First-principles data

HSE predicts that the PtRhGe$_{2}$ (010) surface in Pmn2$_{1}$, No. 31 (t$_{film}$ = 11.1 Å) has a computed band gap of 0.00 eV.

HISS gives HfLi4Hg in C2/m a computed band gap of 0.00 eV.

HSE predicts that InZnLa$_{2}$ in P4/mmm, No. 123 has a computed band gap of 0.00 eV.

GGA-PBEsol gives the Mo$_{3}$GeSi$_{5}$ (010) surface in Imm2, No. 44 (t$_{film}$ = 14.4 Å) a computed band gap of 0.00 eV.

DSH gives CaSr$_{3}$N$_{2}$H$_{2}$ in R$\bar{3}$m, No. 166 a computed band gap of 2.56 eV.

HSE12 predicts that Bi$_{4}$Li$_{3}$La$_{3}$ in I$\bar{4}$3d, No. 220 has a computed band gap of 0.80 eV.

GGA-PBEsol predicts that Mo$_{2}$TaC$_{2}$ in C2/m, No. 12 has a computed band gap of 0.00 eV.

r²SCAN gives the GaMnTiC (10$\bar{1}$0) surface in P6$_{3}$mc, No. 186 (t$_{film}$ = 10.2 Å) (remark: doubtful: the cell isn't fully relaxed) a computed band gap of 0.00 eV.

r²SCAN gives the MgCaSi$_{2}$P$_{4}$ (100) surface in I$\bar{4}$, No. 82 (t$_{film}$ = 6.3 Å) a computed band gap of 0.15 eV.

GLLB-SC gives the magnesium ditelluride (010) surface in Pnnm, No. 58 (t$_{film}$ = 17.6 Å) a computed band gap of 1.51 eV.

HISS predicts that PbAgDy in P6$_{3}$mc, No. 186 has a computed band gap of 0.00 eV.

HSE12s predicts that the (100) surface of Co2WSi2 in I4/mmm (7.0 Å film) has a computed band gap of 0.00 eV.

HSE gives cubic spinel zinc germanate a computed band gap of 3.37 eV. When Zn2GeO4 (R-3) is measured, the band gap is 4.9 eV (300 K).

HSE predicts that Zr2CoNiGe2 in Pmc21 has a computed band gap of 0.00 eV.

r2SCAN+D3(BJ)-ATM predicts that the Pt$_{3}$Hf$_{2}$Mg$_{2}$ (10$\bar{1}$1) surface in R$\bar{3}$m, No. 166 (t$_{film}$ = 11.7 Å) has a computed band gap of 0.00 eV.

HSE gives the (110) surface of Al2CS in I-42d (8.9 Å film) a computed band gap of 1.80 eV.